At the LDA on r2SCAN+rVV10 geometries level, a ferroelectric o-phase (Pca21) ZrO2 (001) layer between two grounded Hf-terminated HfN (111) contacts (8 cation planes thick, rock-salt HfN strained to fit the film, abrupt single-domain model, polarization counted from cubic fluorite) (remark: the same calculation in HSE06 missed its lab check; a band edge is near the Fermi level in r2SCAN+rVV10, so carriers may spill into the film) shows an electron barrier (interface that the polarization points away from) of 0.74 eV, an electron barrier (interface that the polarization points toward) of 0.18 eV, a hole barrier (interface that the polarization points away from) of 3.07 eV and a hole barrier (interface that the polarization points toward) of 3.63 eV.
According to HSE06 band edges on the r2SCAN+rVV10 line-up, a wurtzite Al0.67Sc0.33N(0001) film sandwiched between two Al(111) electrodes under short-circuit boundary conditions (8 cation planes thick, ordered alloy with zigzag chains of the rarer cation, fcc Al strained to fit the film, abrupt single-domain model, with 1/3 N removed for each outermost cation at its top interface, polarized away from the top interface) (remark: this method missed its lab check) has an electron barrier (interface that the polarization points away from) of 1.12 eV, an electron barrier (interface that the polarization points toward) of 1.46 eV, a hole barrier (interface that the polarization points away from) of 3.10 eV and a hole barrier (interface that the polarization points toward) of 2.76 eV.
At the RPBE on r2SCAN+rVV10 geometries level, a wurtzite AlN(0001) film sandwiched between two Ta(110) electrodes under short-circuit boundary conditions (8 cation planes thick, bcc Ta strained to fit the film, abrupt single-domain model) (remark: the same calculation in HSE06 missed its lab check) shows an electron barrier (interface that the polarization points away from) of 1.76 eV, an electron barrier (interface that the polarization points toward) of 2.34 eV, a hole barrier (interface that the polarization points away from) of 2.60 eV and a hole barrier (interface that the polarization points toward) of 2.01 eV.
At the RPBE on r2SCAN+rVV10 geometries level, a wurtzite-type Al0.67Sc0.33N(0001) capacitor with Nb-terminated NbN(111) electrodes at zero bias (8 cation planes thick, ordered alloy with zigzag chains of the rarer cation, rock-salt NbN strained to fit the film, abrupt single-domain model) (remark: the same calculation in HSE06 missed its lab check; the electrode is strained by up to 5.0%; a band edge may be pinned at the Fermi level) shows an electron barrier (interface that the polarization points away from) of 0.85 eV, an electron barrier (interface that the polarization points toward) of 0.27 eV, a hole barrier (interface that the polarization points away from) of 1.92 eV and a hole barrier (interface that the polarization points toward) of 2.50 eV.
At the r2SCAN+rVV10 level, FE Hf0.5Zr0.5O2(001) (Pca2_1) between Co-terminated CoSi2(001) plates with no voltage across them (8 cation planes thick, ordered alloy, fluorite-type CoSi2 strained to fit the film, abrupt single-domain model, polarization counted from cubic fluorite) (remark: the same calculation in HSE06 missed its lab check; the electrode is strained by up to 5.1%) shows an electron barrier (interface that the polarization points away from) of 1.58 eV, an electron barrier (interface that the polarization points toward) of 2.77 eV, a hole barrier (interface that the polarization points away from) of 3.05 eV and a hole barrier (interface that the polarization points toward) of 1.86 eV.
According to PBEsol with a finer k-mesh on r2SCAN+rVV10 geometries, a wurtzite Al0.67Sc0.33N(0001) film sandwiched between two Pt(111) electrodes under short-circuit boundary conditions (8 cation planes thick, ordered alloy with zigzag chains of the rarer cation, fcc Pt strained to fit the film, abrupt single-domain model, with Mg in place of all the outermost cations at its top interface, polarized away from the top interface) (remark: the same calculation in HSE06 missed its lab check) has an electron barrier (interface that the polarization points away from) of 1.78 eV, an electron barrier (interface that the polarization points toward) of 1.77 eV, a hole barrier (interface that the polarization points away from) of 1.00 eV and a hole barrier (interface that the polarization points toward) of 1.01 eV.
At the PBEsol on r2SCAN+rVV10 geometries level, a short-circuited TiB2(0001)/GaN(0001)/TiB2(0001) capacitor with a wurtzite film and Ti-terminated electrodes (8 cation planes thick, AlB2-type TiB2 strained to fit the film, abrupt single-domain model) (remark: the same calculation in HSE06 missed its lab check; the electrode is strained by up to 5.2%; carriers spilled into the film in r2SCAN+rVV10, so barriers and fields reflect a pinned band edge, not the interface; in GaN, electron barriers came out too high and hole barriers too low) shows an electron barrier (interface that the polarization points away from) of -0.17 eV, an electron barrier (interface that the polarization points toward) of 0.67 eV, a hole barrier (interface that the polarization points away from) of 2.07 eV and a hole barrier (interface that the polarization points toward) of 1.22 eV.
According to PBEsol with a finer k-mesh on r2SCAN+rVV10 geometries, a ferroelectric o-phase (Pca21) HfO2 (001) layer between two grounded O-terminated IrO2 (100) contacts (8 cation planes thick, rutile IrO2 strained to fit the film, abrupt single-domain model, polarization counted from cubic fluorite) (remark: the same calculation in HSE06 missed its lab check; the electrode is strained by up to 5.1%; the film became distorted at an interface) has an electron barrier (interface that the polarization points away from) of 3.43 eV, an electron barrier (interface that the polarization points toward) of 1.65 eV, a hole barrier (interface that the polarization points away from) of 0.93 eV and a hole barrier (interface that the polarization points toward) of 2.70 eV.
At the RPBE on r2SCAN+rVV10 geometries level, a shorted metal-ferroelectric-metal structure of Pca2_1 HfO2(001) with Mo(110) as top and bottom electrodes (6 cation planes thick, bcc Mo strained to fit the film, abrupt single-domain model, polarization counted from cubic fluorite) (remark: the same calculation in HSE06 missed its lab check; the film is so thin that its interfaces distort its middle) shows an electron barrier (interface that the polarization points away from) of 1.83 eV, an electron barrier (interface that the polarization points toward) of 2.02 eV, a hole barrier (interface that the polarization points away from) of 2.78 eV and a hole barrier (interface that the polarization points toward) of 2.59 eV.
At the LDA on r2SCAN+rVV10 geometries level, a wurtzite-type GaN(0001) capacitor with Ti-terminated TiN(111) electrodes at zero bias (8 cation planes thick, rock-salt TiN strained to fit the film, abrupt single-domain model) (remark: the same calculation in HSE06 missed its lab check; the electrode is strained by up to 6.6%; carriers spilled into the film in r2SCAN+rVV10, so barriers and fields reflect a pinned band edge, not the interface; in GaN, electron barriers came out too high and hole barriers too low) shows an electron barrier (interface that the polarization points away from) of -0.04 eV, an electron barrier (interface that the polarization points toward) of 0.55 eV, a hole barrier (interface that the polarization points away from) of 2.00 eV and a hole barrier (interface that the polarization points toward) of 1.41 eV.
At the RPBE on r2SCAN+rVV10 geometries level, a tetragonal P4mm BaTiO3(001) ferroelectric capacitor with Au(001) electrodes under short-circuit boundary conditions (17 cation planes thick, ending in BaO, fcc Au strained to fit the film, abrupt single-domain model) (remark: the same calculation in HSE06 missed its lab check) shows an electron barrier (interface that the polarization points away from) of 1.23 eV, an electron barrier (interface that the polarization points toward) of 0.76 eV, a hole barrier (interface that the polarization points away from) of 0.67 eV and a hole barrier (interface that the polarization points toward) of 1.14 eV.
At the r2SCAN+rVV10 level, a shorted metal-ferroelectric-metal structure of Pca2_1 Hf0.5Zr0.5O2(111) with Ru(0001) as top and bottom electrodes (6 cation planes thick, ordered alloy, hcp Ru strained to fit the film, abrupt single-domain model, polarization counted from cubic fluorite, with 1/4 O added for each outermost cation at its top interface, polarized toward the top interface) (remark: the same calculation in HSE06 missed its lab check) shows an electron barrier (interface that the polarization points away from) of 1.83 eV, an electron barrier (interface that the polarization points toward) of 1.97 eV, a hole barrier (interface that the polarization points away from) of 2.76 eV and a hole barrier (interface that the polarization points toward) of 2.63 eV.
At the PBEsol with a finer k-mesh on r2SCAN+rVV10 geometries level, a wurtzite Al0.67Sc0.33N(0001) film sandwiched between two Ir(110) electrodes under short-circuit boundary conditions (8 cation planes thick, ordered alloy with zigzag chains of the rarer cation, fcc Ir strained to fit the film, abrupt single-domain model) (remark: the same calculation in HSE06 missed its lab check) shows an electron barrier (interface that the polarization points away from) of 1.49 eV, an electron barrier (interface that the polarization points toward) of 0.92 eV, a hole barrier (interface that the polarization points away from) of 1.16 eV and a hole barrier (interface that the polarization points toward) of 1.73 eV.
According to PBEsol on r2SCAN+rVV10 geometries, a tetragonal P4mm BaTiO3(001) ferroelectric capacitor with Pt(001) electrodes under short-circuit boundary conditions (16 cation planes thick, ending in TiO2 below and BaO above, fcc Pt strained to fit the film, abrupt single-domain model, polarized toward the top interface) (remark: the same calculation in HSE06 missed its lab check) has an electron barrier (interface that the polarization points away from) of 0.33 eV, an electron barrier (interface that the polarization points toward) of 0.86 eV, a hole barrier (interface that the polarization points away from) of 1.51 eV and a hole barrier (interface that the polarization points toward) of 0.97 eV.
According to RPBE on r2SCAN+rVV10 geometries, a P4mm BaTiO3(001) ferroelectric capacitor with SrO-terminated SrRuO3(001) top and bottom electrodes in short circuit (17 cation planes thick, ending in TiO2, at -2% biaxial strain, cubic perovskite SrRuO3 strained to fit the film, abrupt single-domain model) (remark: the same calculation in HSE06 missed its lab check; sensitive to spin; a band edge is near the Fermi level in r2SCAN+rVV10, so carriers may spill into the film) has an electron barrier (interface that the polarization points away from) of 1.13 eV, an electron barrier (interface that the polarization points toward) of -0.01 eV, a hole barrier (interface that the polarization points away from) of 0.81 eV and a hole barrier (interface that the polarization points toward) of 1.94 eV.
At the LDA on r2SCAN+rVV10 geometries level, a wurtzite-type AlN(0001) capacitor with Ni-terminated NiAl(001) electrodes at zero bias (8 cation planes thick, CsCl-type NiAl strained to fit the film, abrupt single-domain model) (remark: the same calculation in HSE06 missed its lab check; the electrode is strained by up to 6.0%) shows an electron barrier (interface that the polarization points away from) of 3.01 eV, an electron barrier (interface that the polarization points toward) of 2.42 eV, a hole barrier (interface that the polarization points away from) of 1.30 eV and a hole barrier (interface that the polarization points toward) of 1.89 eV.